Computed values

At the r2SCAN level, S3 Se1 Sn4 Te4 (space group Cm, no. 8) shows a unit-cell parameter a of 13.66 Å, a unit cell dimension b of 7.953 Å and a c of 7.848 Å.
At the r2SCAN level, Ru2NiAl3 (space group P4/mmm) shows a unit-cell parameter a of 2.975 Å, a c of 8.689 Å, a density of 7.378 g/cm³, a ⟨dNN⟩ of 2.542 Å and a minimum interatomic distance of 2.530 Å.